DFT results

| compound | system | functional | remark | result |
|---|---|---|---|---|
| dried amorphous SiO2, with strained, exposed Si and 1.4 free OH per nm² | C atom (in C2H5S; bonded to 3 H and C) of reacted EtSH (split into C2H5S (on Si) and H (on O)), coverage 0.69 per nm² | HSE06 ΔSCF on r2SCAN+rVV10 geometries | its lab check passed, but had no case like this; one small patch, and a learned potential made the glass; the surface is metastable, as it has a lower form; other products may be lower | C 1s binding energy (referenced to the vacuum level of the adsorbate-free surface, calibrated to one measured line) 290.00 eV |
| half-monolayer (2×1) phase of O in triply coordinated sites on Mo(110) | C atom (in C2H6N; bonded to 3 H and N; C-N 1.47 Å) of reacted Ta(NMe2)5 (split into C8H24N4Ta (on Mo and O) and C2H6N (on Mo)), at a coverage of 0.89/nm² | r2SCAN ΔSCF on r2SCAN+rVV10 geometries | its lab check passed, but had no case like this; other products may be lower | binding energy Eb of the carbon 1s level with respect to the Fermi energy after calibration to one experimental line 285.21 eV |
| clean Ru(0001) surface | C atom (in CH3; bonded to 3 H, and to 2 Ru of the surface) of the adsorbed product of the step AlMe3 → AlMe2* + Me*, at a coverage of 0.99/nm² | RPBE ΔSCF on r2SCAN+rVV10 geometries | its lab check passed, but had no case like this; the product may have lower forms | binding energy Eb of the carbon 1s level with respect to the Fermi energy after calibration to one experimental line 283.96 eV |
| monoclinic HfO2(001) hydroxylated to 7.6 bridged OH groups/nm² | C atom (in C3H9Si; bonded to 3 H and Si; one of 3 alike) of the adsorbed product of the step O-H* + SiMe3(NMe2) → O-SiMe3* + HNMe2, at a coverage of 0.95/nm² | PBEsol ΔSCF on r2SCAN+rVV10 geometries | its lab check passed, but had no case like this; the product may have lower forms | C 1s binding energy (referenced to the vacuum level of the adsorbate-free surface, calibrated to one measured line) 288.99 eV |